Computed values

With DFT-r2SCAN, we obtain for B1 Sn6 Ti10 (No. 162) a stiffness coefficient c11 of 226 GPa, a stiffness coefficient c12 of 89.2 GPa, a stiffness coefficient c13 of 57.2 GPa, a stiffness coefficient c33 of 199 GPa, a stiffness coefficient c44 of 68.0 GPa and a stiffness coefficient c15 of 19.4 GPa.

With DFT-r2SCAN, we obtain for Au1 S2 Se3 Y6 (No. 12) a stiffness coefficient c11 of 136 GPa, a stiffness coefficient c12 of 41.7 GPa, a stiffness coefficient c13 of 54.4 GPa, a stiffness coefficient c22 of 137 GPa, a stiffness coefficient c23 of 55.1 GPa and a stiffness coefficient c33 of 118 GPa.

With DFT-r2SCAN, we obtain for MgRh4Zn2Sn (R-3m) a stiffness coefficient c11 of 294 GPa, a stiffness coefficient c12 of 121 GPa, a stiffness coefficient c13 of 107 GPa, a stiffness coefficient c33 of 303 GPa, a stiffness coefficient c44 of 73.9 GPa and a stiffness coefficient c14 of -15.1 GPa.

With DFT-r2SCAN, we obtain for Cu3Zn2 (C2/m) a stiffness coefficient c44 of 81.6 GPa, a stiffness coefficient c55 of 40.7 GPa, a stiffness coefficient c66 of 89.7 GPa, a stiffness coefficient c15 of 35.2 GPa, a stiffness coefficient c25 of -8.8 GPa and a stiffness coefficient c35 of -25.4 GPa.

With DFT-r2SCAN, we obtain for Ru3 Sn2 Ta2 (No. 160) a stiffness coefficient c11 of 359 GPa, a stiffness coefficient c12 of 153 GPa, a stiffness coefficient c13 of 140 GPa, a stiffness coefficient c33 of 349 GPa, a stiffness coefficient c44 of 96.0 GPa and a stiffness coefficient c14 of 1.4 GPa.

Calculations on O8 Se1 Te3 (No. 2) with r2SCAN+rVV10 yield a stiffness coefficient c44 of 14.6 GPa, a stiffness coefficient c55 of 18.3 GPa, a stiffness coefficient c66 of 33.5 GPa, a stiffness coefficient c14 of 0.2 GPa, a stiffness coefficient c15 of -3.6 GPa and a stiffness coefficient c16 of -2.0 GPa.

With DFT-r2SCAN, we obtain for Ge1 Na2 S4 Zn1 (No. 82) a stiffness coefficient c16 of -1.8 GPa.

Calculations on Sr3Au2Sn2 (C2/m) with DFT-r2SCAN yield a stiffness coefficient c46 of 1.9 GPa.

With DFT-r2SCAN, we obtain for Sc6As2TeS3 (C2/m) a stiffness coefficient c11 of 200 GPa, a stiffness coefficient c12 of 36.0 GPa, a stiffness coefficient c13 of 38.8 GPa, a stiffness coefficient c22 of 162 GPa, a stiffness coefficient c23 of 69.8 GPa and a stiffness coefficient c33 of 161 GPa.

With r2SCAN+rVV10, we obtain for Sc2BiTe (R-3m) a stiffness coefficient c11 of 116 GPa, a stiffness coefficient c12 of 35.3 GPa, a stiffness coefficient c13 of 49.8 GPa, a stiffness coefficient c33 of 101 GPa, a stiffness coefficient c44 of 54.7 GPa and a stiffness coefficient c14 of 20.4 GPa.

With DFT-r2SCAN, we obtain for Ag6Au3In2 (C2/m) a stiffness coefficient c44 of 35.3 GPa, a stiffness coefficient c55 of 21.4 GPa, a stiffness coefficient c66 of 39.5 GPa, a stiffness coefficient c15 of -14.2 GPa, a stiffness coefficient c25 of 2.3 GPa and a stiffness coefficient c35 of 13.0 GPa.

With DFT-r2SCAN, we obtain for F1 O4 P1 Zn2 (No. 15) a stiffness coefficient c46 of -0.5 GPa.

Calculations on C1 Cr3 Mo3 (No. 227) with DFT-r2SCAN yield a stiffness coefficient c11 of 400 GPa, a stiffness coefficient c12 of 125 GPa and a stiffness coefficient c44 of 114 GPa.

With r2SCAN+rVV10, we obtain for As2 Se6 Sn3 (No. 147) a stiffness coefficient c11 of 49.9 GPa, a stiffness coefficient c12 of 32.4 GPa, a stiffness coefficient c13 of 26.6 GPa, a stiffness coefficient c33 of 48.4 GPa, a stiffness coefficient c44 of 20.6 GPa and a stiffness coefficient c14 of 8.3 GPa.

With DFT-r2SCAN, we obtain for Sc3SiSe (P21/m) a stiffness coefficient c46 of -5.5 GPa.

Calculations on NiRu2B2 (P4/mbm) with DFT-r2SCAN yield a stiffness coefficient c11 of 471 GPa, a stiffness coefficient c12 of 268 GPa, a stiffness coefficient c13 of 245 GPa, a stiffness coefficient c33 of 520 GPa, a stiffness coefficient c44 of 156 GPa and a stiffness coefficient c66 of 168 GPa.

Calculations on Ba4 Bi2 P1 (No. 12) with r2SCAN+rVV10 yield a stiffness coefficient c11 of 26.8 GPa, a stiffness coefficient c12 of 18.8 GPa, a stiffness coefficient c13 of 19.8 GPa, a stiffness coefficient c22 of 58.8 GPa, a stiffness coefficient c23 of 22.7 GPa and a stiffness coefficient c33 of 58.5 GPa.

Calculations on V4GaAlN2 (P-6m2) with DFT-r2SCAN yield a stiffness coefficient c11 of 321 GPa, a stiffness coefficient c12 of 54.3 GPa, a stiffness coefficient c13 of 102 GPa, a stiffness coefficient c33 of 300 GPa and a stiffness coefficient c44 of 133 GPa.

Calculations on Ir1 S8 Sn3 (No. 166) with r2SCAN+rVV10 yield a stiffness coefficient c11 of 146 GPa, a stiffness coefficient c12 of 47.4 GPa, a stiffness coefficient c13 of 16.5 GPa, a stiffness coefficient c33 of 42.1 GPa, a stiffness coefficient c44 of 0.8 GPa and a stiffness coefficient c14 of -5.3 GPa.

With DFT-r2SCAN, we obtain for Fe1 Pd1 Sn2 Ta2 (No. 122) a stiffness coefficient c11 of 271 GPa, a stiffness coefficient c12 of 123 GPa, a stiffness coefficient c13 of 117 GPa, a stiffness coefficient c33 of 280 GPa, a stiffness coefficient c44 of 78.4 GPa and a stiffness coefficient c66 of 72.9 GPa.

With DFT-r2SCAN, we obtain for Al3 Ca2 In1 Pt4 (No. 115) (remark: elastically unstable) a stiffness coefficient c11 of 128 GPa, a stiffness coefficient c12 of 77.3 GPa, a stiffness coefficient c13 of 107 GPa, a stiffness coefficient c33 of 146 GPa, a stiffness coefficient c44 of 27.1 GPa and a stiffness coefficient c66 of -2.1 GPa.

With DFT-r2SCAN, we obtain for Rh2 Sn3 Y2 (No. 12) a stiffness coefficient c46 of -6.7 GPa.

Calculations on Co1 Hf1 Si1 (No. 62) with DFT-r2SCAN yield a stiffness coefficient c11 of 325 GPa, a stiffness coefficient c12 of 90.9 GPa, a stiffness coefficient c13 of 125 GPa, a stiffness coefficient c22 of 267 GPa, a stiffness coefficient c23 of 158 GPa and a stiffness coefficient c33 of 298 GPa.

Calculations on Cu1 S2 (No. 12) with DFT-r2SCAN yield a stiffness coefficient c46 of 2.4 GPa.

Calculations on Ag2 Al2 Ge1 O6 (No. 12) with DFT-r2SCAN yield a stiffness coefficient c11 of 294 GPa, a stiffness coefficient c12 of 84.1 GPa, a stiffness coefficient c13 of 34.0 GPa, a stiffness coefficient c22 of 289 GPa, a stiffness coefficient c23 of 45.8 GPa and a stiffness coefficient c33 of 326 GPa.

With DFT-r2SCAN, we obtain for Cu3 S3 Sc1 (No. 148) a stiffness coefficient c11 of 151 GPa, a stiffness coefficient c12 of 64.1 GPa, a stiffness coefficient c13 of 53.5 GPa, a stiffness coefficient c33 of 159 GPa, a stiffness coefficient c44 of 39.7 GPa and a stiffness coefficient c14 of 1.3 GPa.

With r2SCAN+U+rVV10, we obtain for Cr1 I3 (No. 12) a stiffness coefficient c11 of 47.9 GPa, a stiffness coefficient c12 of 11.1 GPa, a stiffness coefficient c13 of 5.7 GPa, a stiffness coefficient c22 of 48.6 GPa, a stiffness coefficient c23 of 5.6 GPa and a stiffness coefficient c33 of 25.1 GPa.

With DFT-r2SCAN, we obtain for RuPd2Pt8 (C2/m) a stiffness coefficient c11 of 343 GPa, a stiffness coefficient c12 of 206 GPa, a stiffness coefficient c13 of 162 GPa, a stiffness coefficient c22 of 309 GPa, a stiffness coefficient c23 of 199 GPa and a stiffness coefficient c33 of 342 GPa.

With DFT-r2SCAN, we obtain for In1 Pd1 Pt1 (No. 12) a stiffness coefficient c44 of 65.9 GPa, a stiffness coefficient c55 of 43.5 GPa, a stiffness coefficient c66 of 67.5 GPa, a stiffness coefficient c15 of 12.0 GPa, a stiffness coefficient c25 of -0.1 GPa and a stiffness coefficient c35 of -21.2 GPa.

With DFT-r2SCAN, we obtain for N6 Sc1 Y2 Zr3 (No. 12) a stiffness coefficient c46 of 13.3 GPa.

Calculations on Au4 Ge1 (No. 65) with DFT-r2SCAN yield a stiffness coefficient c11 of 146 GPa, a stiffness coefficient c12 of 126 GPa, a stiffness coefficient c13 of 89.8 GPa, a stiffness coefficient c22 of 133 GPa, a stiffness coefficient c23 of 125 GPa and a stiffness coefficient c33 of 144 GPa.

With r2SCAN+U, we obtain for Ba4 Mo3 O10 (No. 12) a stiffness coefficient c11 of 266 GPa, a stiffness coefficient c12 of 81.2 GPa, a stiffness coefficient c13 of 109 GPa, a stiffness coefficient c22 of 239 GPa, a stiffness coefficient c23 of 83.8 GPa and a stiffness coefficient c33 of 270 GPa.